triclinic MgFe2(CO3)4 [P-1]
functional: r2SCAN+U
formation energy: -1.73 eV/atom

hexagonal ZnNbF6 [P6_3/mmc]
functional: DFT-r2SCAN
formation energy: -2.94 eV/atom

monoclinic NbPt3Si [C2/m]
functional: DFT-r2SCAN
formation energy: -0.57 eV/atom

orthorhombic Ti2CuSn [Cmcm]
functional: DFT-r2SCAN
formation energy: -0.26 eV/atom

cubic Mn4Ni3CuAs4 [P-43m]
functional: DFT-r2SCAN
formation energy: -0.36 eV/atom

MnB2 [R-3m]
functional: DFT-r2SCAN
formation energy: -0.26 eV/atom
measured: MnB2 (P6/mmm): formation enthalpy -94.14 kJ/mol (298 K)

triclinic C5H4O3N2S2 [P-1]
functional: r2SCAN+rVV10
formation energy: -0.41 eV/atom

AgRuS3 [P21], no spin
functional: r2SCAN+rVV10
formation energy: -0.42 eV/atom

KCaFeRu3P4 [Pmm2]
functional: DFT-r2SCAN
formation energy: -0.80 eV/atom

hexagonal TiVO2 [P6_3/mmc]
functional: DFT-HSE06
formation energy: -2.48 eV/atom

monoclinic Y4B3 [C2/m]
functional: DFT-r2SCAN
formation energy: -0.35 eV/atom

triclinic TaC2O6 [P1]
functional: r2SCAN+rVV10
formation energy: -1.96 eV/atom

rhombohedral LuZrO3F [R-3m]
functional: DFT-r2SCAN
formation energy: -3.90 eV/atom

orthorhombic PdAgGa2 [Pmc2_1]
functional: DFT-r2SCAN
formation energy: -0.30 eV/atom

monoclinic MgGe2Bi2 [C2/m]
functional: r2SCAN+rVV10
formation energy: -0.02 eV/atom

orthorhombic Zn3(PO4)2 [Cmce]
functional: DFT-r2SCAN
formation energy: -2.08 eV/atom
measured: Zn3(PO4)2 (phase not stated): formation enthalpy -2892 kJ/mol, or -2.306 eV/atom (298 K)